{"compound": "Zr2Fe3Al", "space_group": "P63/mmc, no. 194", "method": "r²SCAN with spin-orbit coupling in second variation", "orbital moment m_L of the most magnetic atom calculated with r²SCAN [μB]": 0.043}
{"compound": "Mn3Pd5", "space_group": "Cmmm, no. 65", "method": "r²SCAN with spin-orbit coupling in second variation", "orbital moment m_L of the most magnetic atom calculated with r²SCAN [μB]": 0.005}